Computed values

A surface Co atom (bonded to 9 Co, and to Al of the adsorbate; level with the adsorbate-free surface's top heavy atom; one of 3 alike) beside the adsorbed product of the step AlMe* → Al* + Me* (earlier: AlMe3 monomer dissociates at its bond to Me, then the fragment gives Me to the face) on bare Co(0001) slab (coverage = 1.19/nm2) was studied in r²SCAN ΔSCF on r²SCAN+rVV10 geometries (remark: its lab check passed, but had no case like this; the product may have lower forms; about the mean of a spin-split line), where its Co 2p3/2 chemical shift referenced to the substrate's own Co 2p3/2 line equals -0.02 eV, its ΔBE_initial(Co 2p3/2) vs. substrate peak equals -0.12 eV and its relaxation contribution to the Co 2p3/2 chemical shift with respect to the substrate peak equals 0.10 eV.